DFT results

Formula; Symmetry; System; Method; Remark; Result
3C-silicon carbide; No. 216; pair made of boron on the silicon site and boron on the silicon site, lowest-energy structure taken separately for each charge; HSE06 hybrid DFT; not checked against measurements; "lowest eigenvalue of the elastic dipole tensor in charge state 0 (positive for lattice expansion) -21.1 eV; median of the three elastic dipole tensor eigenvalues for the defect with charge 0 (positive when the crystal tends to expand) -16.7 eV; largest eigenvalue of the defect force-dipole tensor at charge 0 (positive when the defect expands the lattice) -4.9 eV"
the gas-phase ion-pair formation e⁻ + TaO(OMe) → TaO⁻ + OCH3⁺ (rearranged) + e⁻; -; -; PBE0-D3(BJ)//ωB97X-D3(BJ); not checked against measurements; thermodynamic threshold energy at 0 K 10.99 eV
ZnInGaO4; R3m; Co on Ga's site, ordered model, neutral, 2 unpaired electrons, 1e20 defects/cm³, averaged over directions; r²SCAN + T-matrix and Boltzmann transport; "this method missed its lab check; leaves out scattering by the defect's spin or reorientation; the real, disordered material conducts heat much less well"; "lattice thermal conductivity κL at room temperature in the mass-only approximation for defect scattering 24.7 W/m·K; κL (300 K, defect IFC perturbation only) 24.2 W/m·K"
gallium antimonide (GaSb); -; boron on the antimony site, charge state -2, free-carrier scattering neglected, defect concentration 1 × 10²⁰ cm⁻³; r²SCAN + T-matrix and Boltzmann transport; "this method missed its lab check on dopants that give free carriers; the defect's scattering is probably a little low"; "reduction in lattice thermal conductivity at room temperature 38 %; increase in thermal resistivity at room temperature 17 m K/kW"